compound	symmetry	case	method	remark	result
In-N bond breaking by HBr(aq) in InN modeled as an InCl2(H2O)-NH2 cluster	-	3 further explicit waters, etchant at 1 mol/L, its parts already together, a path on which the metal first binds the new group	ωB97M-V/SMD//B3LYP-D4	this method missed its lab check; the vibrations don't confirm a saddle; includes the metal's uptake of water; the metal may hold too few waters	ΔG‡(TS1) vs. separated reactants (In–Br formation, 25 °C) -32.3 kJ/mol
ZnO	-	complex of a vacant Zn site and an Al-for-Zn substitution, charge 0, spin 1/2, about C1 symmetry, nucleus: Zn with 4 O at 1.93 to 2.01 Å, 2.01 Å from the atom with the most spin	HSE	-	eQV_zz/h (⁶⁷Zn) 17.4 MHz; η 0.13; local spin population from Voronoi analysis 0.007 electrons; net s-electron spin within the atom's projector augmented-wave sphere -0.004 electrons; net p-electron spin within the atom's projector augmented-wave sphere -0.007 electrons; d contribution to the site's PAW-sphere spin magnetisation 0.018 electrons
bare Mo(110) surface	-	reaction Hf(NMe2)4 → C8H23HfN4* + H* (by C-H scission; Hf(NMe2)4 = tetrakis(dimethylamido)hafnium) at a full inhibitor layer of 3-hexyne (bound by hexyne → C6H9* + ½ H2; 3.3 per nm²), less one molecule per cell,, 1.54 nm² cell, gas at 10 Pa	transition-state theory on rev-vdW-DF2//r²SCAN+rVV10	not checked against measurements; assumes that the H is carried off; with estimated vibrations	log10 of the site-normalized net reaction rate in s⁻¹ at 150 °C, with competing channels neglected -4.5; log10 of the site-normalized net reaction rate in s⁻¹ at 250 °C, with competing channels neglected -4.9; log10 of the site-normalized net reaction rate in s⁻¹ at 350 °C, with competing channels neglected -5.1
amorphous SiO2 surface bearing 4.1 OH groups per nm²	-	MoCl5 adsorbed on a full inhibitor layer of trimethoxy(propyl)silane (bound by Si(nPr)(OMe)3 + H* → SiC5H13O2* + CH4O; 2.8 per nm²), less one molecule per cell,, 1.45 nm² cell	rev-vdW-DF2//r²SCAN+rVV10	not checked against measurements; one patch of a glass that a learned potential made; the slab has a lower form	ΔE_ads for the molecularly adsorbed state (negative = stable) -0.99 eV
low-density amorphous InGaZnO4 (5.53 g/cm³)	-	Ga atom (neighbours O at 1.83, 1.83 and 1.88 Å; nearest metal Ga at 2.64 Å; 4.57 Å from the defect) with the most spin in its sphere at an O vacancy holding one H (charge 0; as H on metal; the missing O was bonded to 1 In and 2 Ga; nearest metals Ga at 1.6 Å, In at 2.1 Å, Ga at 2.4 Å, In at 3.5 Å and Zn at 3.5 Å)	LAK on r²SCAN geometries	a learned potential made the glass; this form is never the stable one in HSE06	s-channel spin population in the atom's projector augmented-wave sphere 0.072 electrons; α minus β p-electron population in the atom's PAW sphere 0.093 electrons; l = 2 spin population in the atom's PAW augmentation sphere 0.009 electrons
amorphous HfO2 surface bearing 6.7 OH groups per nm²	-	trimethylamine adsorbed, 1.19 nm² cell	r²SCAN+rVV10	not checked against measurements; one patch of a glass that a learned potential made	ΔE_ads for the molecularly adsorbed state (negative = stable) -1.22 eV
P42/nmc-phase ZrO2 whose cation sites are 3.12% Ca and whose O sites are 1.56% vacant, the vacancies compensating the dopant	-	stress-free, one quasi-random Zr31CaO63 cell	GGA-PBEsol	not checked against measurements	direction-averaged optical permittivity 5.51
porous methylated silica glass (SiCOH) containing two CH3 groups per three Si (modeled by Si27C18O45H54)	-	reaction Si-O + HBr → Si-Br + H-O of one molecule with one Si-O bond, lowest found in a search over such bonds	r²SCAN+rVV10	this method missed its lab check on reaction energies; the glass is a bond-switching model	reaction energy relative to the gas-phase molecule and the pristine glass (negative = exothermic) -0.18 eV
wurtzite Al0.83Sc0.17N with La on 8.33% of the cation sites	-	stress-free, one quasi-random Al36Sc8La4N48 cell	r²SCAN+rVV10	-	Q_Bader(Al), mean 2.49 e; Q_Bader(La), mean 1.78 e; Q_Bader(Sc), mean 1.88 e; Q_Bader(N), mean -2.33 e
gaseous MoCpCl(CO)⁻	-	doublet, anion of: carbonylchloro(cyclopentadienyl)molybdenum	ωB97X-D3(BJ)	-	q_Hirshfeld(Mo) 0.30 e; Hirshfeld charge on the Cp ligand -0.38 e; q_Hirshfeld(Cl) -0.46 e; Hirshfeld (stockholder) charge of bound CO -0.46 e; spin population (Hirshfeld) of the molybdenum atom 0.89; Hirshfeld spin population on the Cp ligand 0.11
gas-phase reaction PH2(OtBu) → PH2(OH) + Me2C=CH2	-	-	r²SCAN-D4//PBE0-D3(BJ)	not checked against measurements	enthalpy of reaction at 298 K 69.2 kJ/mol
diamond cubic Si	Fd-3m	Sn on Si's site next to a vacancy of Si, in its lowest form at each charge	HSE	-	ΔE_f (q = -1, E_F = E_VBM) at a hydrostatic volume change ΔV/V_0 = -1.5% -114 meV; ΔE_f (q = -1, E_F = E_VBM) at a hydrostatic volume change ΔV/V_0 = +1.5% 99 meV; change in defect formation energy at -2% biaxial strain in the (001) plane, most favorable orientation, charge state -1, Fermi level at the VBM -413 meV; change in defect formation energy at +2% biaxial strain in the (001) plane, most favorable orientation, charge state -1, Fermi level at the VBM -86 meV; change in defect formation energy at -1% strain under uniaxial stress along [110] for charge state -1, most favorable orientation, Fermi level at the VBM -199 meV; change in defect formation energy at +1% strain under uniaxial stress along [110] for charge state -1, most favorable orientation, Fermi level at the VBM -98 meV